Calculated properties

crystal & space group & system & functional & volume per atom [A^3/atom] \\
\hline
NiPSe & Pmn21 & - & MACE-MPA-0 (machine-learned potential) & 16 \\
Ti3Al2 & R-3m & - & GGA-PBEsol & 16 \\
Cu2GeS2Te & Imm2 & -2% uniaxial strain along [010] & HSE & 21 \\
TiSiC2 & P3m1 & at 3 GPa & N12 & 11 \\
CuInAl3GaO8 & R3m & - & MACE-MPA-0 (machine-learned potential) & 11 \\
PtAu5 & Cmmm & -3.6% isotropic strain within the (100) plane & r²SCAN & 17 \\
Be3ZnSe4 & P-43m & at 10 GPa & HSE & 17 \\
HgZnTe2 & I-42d & - & r²SCAN & 32 \\